At the r²SCAN level, orthorhombic PdAs in No. 62 shows a plasma frequency of 5.73 eV, a rms Fermi velocity of 6.96 ×10⁵ m/s, a resistivity times mean free path of 11.1 ×10⁻¹⁶ Ω m², a lowest plasma frequency of 5.50 eV, a highest plasma frequency of 6.10 eV and a resistivity times mean free path along best axis of 9.63 ×10⁻¹⁶ Ω m².
According to r²SCAN, tetragonal TaNbWMn in No. 99 has an electrons per atom (filled shells, Mn 3d) of 5.9 and a band centre from the Fermi level (filled shells, Mn 3d) of -1.69 eV.
According to r²SCAN+U shifted to the HSE06 gap, tetragonal CrZrVO6 in No. 102 has a computed onset above band gap of 0.21 eV, an onset of direct absorption at 10 per μm of 2.58 eV, a direct absorption at 589 nm of 0.00 per μm and an efficiency of an ideal solar cell 0.5 μm thick by direct absorption of 15.6 %.
At the r²SCAN+rVV10 level, (NH4)2Cd3(SO4)3(OH)2·2H2O in Cmc21 shows an electrons per atom (filled shells, N 2p) of 4.2, a band centre from the valence band top (filled shells, N 2p) of -7.11 eV, an electrons per atom (filled shells, H 1s) of 0.4, a band centre from the valence band top (filled shells, H 1s) of -7.13 eV, an electrons per atom (filled shells, Cd 4d) of 10 and a band centre from the valence band top (filled shells, Cd 4d) of -5.79 eV.
According to r²SCAN+rVV10, triclinic US4Cl in No. 2 has a band centre from the valence band top (filled shells, Cl 3p) of -2.76 eV.
At the r²SCAN+rVV10 level, monoclinic C12H8MnN2O4 in No. 15 shows a volume of 9.6 Å³ per atom.
According to r²SCAN+rVV10, cubic Fr2KYBr6 in No. 225 has a computed band gap of 4.84 eV.
At the r²SCAN level, tetragonal TiMoGa6 in No. 123 shows a plasma frequency of 2.40 eV, a rms Fermi velocity of 2.84 ×10⁵ m/s, a resistivity times mean free path of 26.3 ×10⁻¹⁶ Ω m², a lowest plasma frequency of 2.38 eV, a highest plasma frequency of 2.41 eV and a resistivity times mean free path along best axis of 24.4 ×10⁻¹⁶ Ω m².
According to r²SCAN+U, TaV(PO4)3 in R3c has an electron mass (in the ab plane) of 4.7 m_e and an electron mass (along c) of 4.1 m_e.
According to r²SCAN, hexagonal IrCuGa in No. 187 has a reflectance (450 nm) of 44 %, a reflectance (550 nm) of 51 %, a reflectance (633 nm) of 55 % and a reflectance (650 nm) of 56 %.
According to r²SCAN+U, triclinic MnP4O11 in No. 2 has a nearest neighbours (P–O) of 1.46 Å and a nearest neighbours (Mn–O) of 2.12 Å.
At the r²SCAN+rVV10 level, monoclinic Cs5PaS5 in No. 5 shows a mean Bader charge (Cs) of 0.78 e, a mean Bader charge (Pa) of 2.33 e and a mean Bader charge (S) of -1.25 e.
According to r²SCAN, triclinic La3PtAg in No. 2 has an electrons per atom (filled shells, Ag 4d) of 9.7 and a band centre from the Fermi level (filled shells, Ag 4d) of -4.93 eV.
According to r²SCAN, hexagonal CaZn2Ga3 in No. 191 has a colour CIELAB (L*) of 84, a colour CIELAB (a*) of 3, a colour CIELAB (b*) of -6 and a colour CIELAB (C*) of 7.
According to r²SCAN+rVV10, orthorhombic Bi3AlSe6 in No. 36 has a mean electron effective mass of 0.32 electron masses.
According to r²SCAN+rVV10, triclinic C12H9NO4S2 in No. 2 has a mean electron effective mass of 4.00 electron masses.